Relaxed structures from a DFT study of the aqueous cleavage of the Zr-N bond of ZrF3-NH2 (a cluster model of the oxidised surface of a nitride of Zr) by F⁻; 3 further explicit waters

They can include metastable forms and fragments. Learned potentials proposed many of the starting structures.

The reactants' complex (4 F, 8 H, 1 N, 3 O and 1 Zr atoms, charge -1, singlet), relaxed in B3LYP-D4 in a continuum of water:
17
pbc="F F F"
F -2.707 -0.344 1.272
Zr -1.575 -0.085 -0.393
F -2.733 1.371 -1.125
F -2.502 -1.551 -1.396
N -0.659 1.689 0.921
F 2.142 -1.64 0.675
O -0.254 -1.407 0.802
O 0.005 0.147 -1.559
O 2.748 0.04 -1.174
H 0.169 1.391 1.444
H -1.322 2.054 1.611
H 0.801 -1.518 0.75
H -0.551 -1.713 1.672
H -0.367 2.485 0.347
H 0.987 0.151 -1.513
H 3.226 -0.426 -1.876
H 2.591 -0.644 -0.458

The products' complex (4 F, 8 H, 1 N, 3 O and 1 Zr atoms, charge -1, singlet), relaxed in B3LYP-D4 in a continuum of water:
17
pbc="F F F"
F -2.996 -1.051 -1.382
Zr -1.011 -0.562 -1.416
F -0.734 -2.161 -2.664
F -1.309 0.616 -3.048
N 1.996 -0.125 1.082
F -0.538 -1.77 0.151
O -1.485 1.005 -0.094
O 1.015 -0.014 -1.429
O -0.279 1.05 2.266
H 1.705 -0.075 0.057
H 1.217 0.284 1.651
H -2.396 1.323 -0.022
H -0.786 1.041 1.398
H 2.861 0.401 1.24
H 1.357 0.696 -1.99
H 2.144 -1.101 1.354
H -0.76 0.442 2.847

An intermediate (4 F, 8 H, 1 N, 3 O and 1 Zr atoms, charge -1, singlet), relaxed in B3LYP-D4 in a continuum of water:
17
pbc="F F F"
F -2.406 -1.856 -0.543
Zr -1.464 -0.422 0.513
F -0.045 0.79 1.364
F -1.195 0.622 -1.225
N 0.512 -1.573 -0.251
F -1.255 -1.69 2.066
O -3.046 0.553 1.16
O 1.314 1.214 -2.185
O 2.429 1.196 0.409
H 0.985 -1.082 -1.015
H 1.206 -1.686 0.492
H 0.3 -2.513 -0.595
H -3.813 1.012 1.514
H 2.753 2.06 0.705
H 1.789 1.245 -1.325
H 0.387 1.039 -1.924
H 1.55 1.091 0.84

A reactant or product on its own (3 F, 2 H, 1 N and 1 Zr atoms, singlet), relaxed in B3LYP-D4 in a continuum of water:
7
pbc="F F F"
N 1.111 -0.563 -0.084
Zr -0.658 0.401 0.059
F -1.126 1.073 -1.712
F -0.545 1.754 1.455
F -2.01 -0.934 0.532
H 1.375 -1.161 -0.87
H 1.853 -0.569 0.619
